First-principles data

According to ωB97X-D3(BJ), the gas-phase insertion reaction of GeH₂ with Sn(CH₃)₄ giving Sn(GeH₂CH₃)(CH₃)₃ has a reacting Sn-C bond length in reactant 1 of 2.14 angstrom, a Mayer bond index for the Sn-C bond that reacts in the first reactant of 1.02 and a first reactant's Hirshfeld charge on tin of 0.52 e.
According to ωB97X-D3(BJ), the gas-phase protolysis SnH(CH3)3 + H2 → SnH2(CH3)2 + CH4 has a reacting Sn-C bond length in reactant 1 of 2.13 angstrom, a Mayer bond index for the Sn-C bond that reacts in the first reactant of 1.03, a first reactant's Hirshfeld charge on tin of 0.47 e, a second-reactant H-H bond length for the bond that reacts of 0.76 angstrom and a bond order (Mayer) of the second reactant's H-H bond involved in the reaction of 1.00.